First-principles data

At the HSE06 level, the lithium zinc nitride Li₄ZnN₂ (R3̄m, rhombohedral) shows a volume of 10.2 A^3/atom.

According to r²SCAN, YRh₂Sn intermetallic (I4/mmm, tetragonal) has a volume of 18.0 A^3/atom.

According to PET-OMat-S (machine-learned potential), CaRu₂BSi₂ (P4/mmm, tetragonal) has a volume of 15.2 A^3/atom.

According to PBEsol, the tungsten cobalt germanide WCoGe (Pnma, orthorhombic) has a volume of 13.1 A^3/atom.

At the PBEsol level, Cd4HgS3Se2 (R3m) shows a volume of 26.3 A^3/atom.

At the r²SCAN level, Sr4Zn3HgO8 (R-3m) shows a volume of 19.3 A^3/atom.

At the PBEsol level, Cs4RbKAs2 (P-6m2) shows a volume of 43.5 A^3/atom.

According to PBEsol, the barium phosphide Ba₂P (Fd3̄m, cubic) has a volume of 46.9 A^3/atom.

At the MACE-MPA-0 (machine-learned potential) level, La₂Co₅IrRh₄ intermetallic (C2/m, monoclinic) shows a volume of 16.3 A^3/atom.

According to r²SCAN, Sn₄Ge₂PbSi (Cm, monoclinic) has a volume of 30.6 A^3/atom.

At the EAM (force field) level, Fe₂Pd₃Ni₇ intermetallic (Cmmm, orthorhombic) shows a volume of 12.2 A^3/atom.

According to r2SCAN+D3(BJ), Mo₂Re₂S₅Se₃ (Pm, monoclinic) has a volume of 18.7 A^3/atom.

According to SevenNet-0 (machine-learned potential), the lithium lanthanum oxide LiLaO₂ (P4/nmm, tetragonal) has a volume of 14.6 A^3/atom.

At the r²SCAN level, Ni5Al (P-62m) shows a volume of 10.8 A^3/atom.

At the PBEsol level, HfVAu₄ intermetallic (P4/mmm, tetragonal) shows a volume of 17.0 A^3/atom.

At the PBE0 level, the zirconium titanium nickel germanide ZrTiNi₂Ge₂ (P4̄m2, tetragonal) shows a volume of 15.7 A^3/atom.

According to PET-OMat-S (machine-learned potential), the hafnium cobalt germanide HfCoGe₂ (P4/nmm, tetragonal) has a volume of 15.9 A^3/atom.

At the MACE-MPA-0 (machine-learned potential) level, the yttrium copper silicide YCu₂Si₂ (Fmmm, orthorhombic) shows a volume of 16.0 A^3/atom.

According to r²SCAN, ZnCd₃STe₃ (R3m, rhombohedral) has a volume of 30.9 A^3/atom.

According to r²SCAN, RuIr₅ intermetallic (P4/mmm, tetragonal) has a volume of 14.1 A^3/atom.

According to PBEsol, B2PSb (R3m) has a volume of 14.7 A^3/atom.

At the PBEsol level, the lanthanum indium oxide LaInO (P4/nmm, tetragonal) shows a volume of 23.0 A^3/atom.

At the r2SCAN+D3(BJ)-ATM level, ZrAg₂In intermetallic (P4mm, tetragonal) shows a volume of 19.4 A^3/atom.

At the MACE-MPA-0 (machine-learned potential) level, CeBr3 (P63/m) shows a volume of 31.6 A^3/atom.